First-principles data

- B0.969Al0.031As [F-43m], randomly mixed alloy: r2SCAN avg. NN spacing (B–As) 2.08 Å, avg. NN spacing (Al–As) 2.32 Å
- MoS0.486Se1.514 [R3m], random alloy: r²SCAN+rVV10 avg. NN spacing (Mo–S) 2.41 Å, avg. NN spacing (Mo–Se) 2.53 Å
- CaV0.875Sn0.125O3 [Pnma], randomly mixed alloy: r²SCAN+U avg. NN spacing (V–O) 1.94 Å, avg. NN spacing (Sn–O) 2.03 Å
- Ge0.111Sn0.889 [Fd-3m], randomly mixed alloy: r2SCAN mean separation between nearest-neighbor germanium atoms 2.55 Å, avg. NN spacing (Ge–Sn) 2.69 Å, mean separation between nearest-neighbor tin atoms 2.83 Å
- FeAl0.5Si0.5 [Pm-3m], randomly mixed alloy: r2SCAN avg. NN spacing (Fe–Al) 2.45 Å, avg. NN spacing (Fe–Si) 2.39 Å, mean separation between nearest-neighbor aluminum atoms 2.77 Å, avg. NN spacing (Al–Si) 2.77 Å, mean separation between nearest-neighbor silicon atoms 2.84 Å
- MgMo0.25Cr0.75O4 [C2/m], random alloy: r2SCAN avg. NN spacing (Mo–O) 1.76 Å, avg. NN spacing (Cr–O) 1.64 Å
- ZnO0.929Se0.071 [P63mc], random alloy: r2SCAN avg. NN spacing (Zn–O) 1.98 Å, avg. NN spacing (Zn–Se) 2.34 Å
- Bi1.833Eu0.167Te3 [R-3m], randomly mixed alloy: r²SCAN+rVV10 avg. NN spacing (Bi–Te) 3.16 Å, avg. NN spacing (Eu–Te) 3.19 Å